Crystal  Case  Theory  Remark  Segregation energy from substitutional solution in bulk copper (negative when the solute is bound) [eV]
W solute at the Σ13 (431)/[-111] symmetrical tilt grain boundary of fcc Cu  solute on the Cu site 3.1 Å away from the interface plane, boundary area of 0.98 nm² per solute atom  r2SCAN  this method missed its lab check  -0.27